{"compound": "hexagonal Li3O2", "space_group": "P6_3/mmc", "system": "element: O", "method": "harmonic phonons (r2SCAN, with PBEsol's Born charges)", "lowest Γ-point optical phonon frequency (r2SCAN, negative if imaginary) [cm^-1]": 65, "highest q = 0 phonon frequency from the analytic part of the r2SCAN dynamical matrix [cm^-1]": 576, "lowest cell-doubling phonon frequency (r2SCAN, negative if imaginary) [cm^-1]": 45, "phonon cutoff frequency from r2SCAN [cm^-1]": 680, "avg. phonon freq. (DFT, r2SCAN) [cm^-1]": 390, "edge wavenumber ratio ν_high/ν_low for the first gap in the r2SCAN lattice vibration spectrum (1 in the absence of a gap)": 1}
{"compound": "tetragonal CrRhMoO6", "space_group": "P4_2nm", "method": "r2SCAN+U", "volume per atom [A^3/atom]": 10.5}
{"compound": "tetragonal Ca3Mg6SnGeSi3", "space_group": "P4mm", "system": "(0 0 1)-oriented surface", "method": "DFT (r2SCAN)", "surface energy per unit area [J m-2]": 0.54}
{"compound": "rhombohedral TlBiTeSe", "space_group": "R3m", "system": "temperature: 300", "method": "Boltzmann equation in PET-MAD, on a structure that the potential relaxed and DFT didn't", "average lattice thermal conductivity at 300 K from the Boltzmann transport equation with a machine-learned potential [W/(m·K)]": 0.91, "phonon thermal conductivity in the direction of highest conductivity at 300 K from Boltzmann transport calculations with an ML potential [W/(m·K)]": 1.00, "lowest directional lattice thermal conductivity at 300 K from the Boltzmann transport equation with a machine-learning interatomic potential [W/(m·K)]": 0.72, "ratio of largest to smallest principal lattice thermal conductivity at 300 K from the phonon Boltzmann equation with a machine-learnt potential": 1.39, "isotropic average of κl at 300 K in the absence of isotopic disorder (MLFF-based Boltzmann transport calculation) [W/(m·K)]": 0.91, "mean ratio of phonon linewidth to phonon frequency at 300 K from the Boltzmann equation with MLIP force constants [%]": 6.76}
{"compound": "Pt2TiO6", "space_group": "Pbcn", "method": "r2SCAN+U", "fully quasiharmonic direction-averaged coefficient of linear thermal expansion at 300 K (r²SCAN+U) [10⁻⁶/K]": 4.2, "percentage of the positive CTE contribution offset by negative-Grüneisen modes at 300 K (r2SCAN+U) [%]": 0.00, "κ_lat/α_linear (300 K, r2SCAN+U) [MW/m]": 6.72}
{"compound": "tetragonal MnTiN2", "space_group": "I-42d", "method": "hybrid DFT (HSE06)", "computed smallest valence-to-conduction band separation at the same k-point [eV]": 2.63}
{"compound": "tetragonal Mo5GeB2", "space_group": "I4/mcm", "method": "DFT (r2SCAN)", "line resistivity at 8 nm linewidth and 300 K (square cross-section, r2SCAN) [uOhm cm]": 45.6}
{"compound": "triclinic Ga4Al6BiSb7As2", "space_group": "P1", "method": "r2SCANh", "remark": "without LO-TO splitting", "top zone-centre optical mode [cm^-1]": 348}